Crystal & Space group & Theory & Remark & Result \\
\hline
Ba2 Mg1 N2 & I4/mmm & DFT (r2SCAN) & doubtful: the gap is so narrow that the bands may be crossed or inverted & calculated electronic band gap 0.1 eV \\
C$_{15}$H$_{10}$O$_{2}$ & P$\bar{1}$ & r2SCAN+D3(BJ) & - & ΔH$_{f}$ -0.2 eV per atom \\
Co1 Fe5 Rh2 & P4$_{2}$/mmc & hybrid DFT (HSE06) & - & magnetization M 2.4 μB per atom \\
Al3 Co1 Cu2 Sc3 & P$\bar{6}$2m & DFT-PBEsol & - & atomic volume 16 Å³/atom \\